First-principles data

[DD-RSH-CAM] Zn3MgSe4 (space group P-43m, cubic), interstitial Cu, ordered alloy (remark: a lower state may be missing; this method missed its lab check): most positive stable charge = 1 e, lowest stable charge state q = 0.00 e
[RPBE] a single Cl adatom on bare TiC(100) (remark: not checked against measurements): E_ads (vs. isolated atom, negative = bound) = -2.314 eV